{"compound": "C9H11Cu2N15(011)", "space_group": "P-1", "system": "N (out of HN) termination above H, H, HN, H (out of HN) and C2H", "method": "r2SCAN+rVV10", "shift of the outer N atoms toward the vacuum, relative to the slab midplane [angstrom]": -0.80}
{"compound": "YRh2B2C(112)", "space_group": "I4/mmm", "system": "B termination above YRh2C", "method": "r2SCAN", "shift of the outer B atoms toward the vacuum, relative to the slab midplane [angstrom]": -0.38}
{"compound": "Ba3YRu2O9", "space_group": "P63/mmc", "system": "(0001) surface, ending in half a plane of Y over 3 O", "method": "r2SCAN", "shift of the outer Y atoms toward the vacuum, relative to the slab midplane [angstrom]": -0.15}
{"compound": "NiMoO4", "space_group": "Cmcm", "system": "(110) surface, ending in O over Mo and 3 O", "method": "r2SCAN+U", "shift of the outer O atoms toward the vacuum, relative to the slab midplane [angstrom]": -0.10}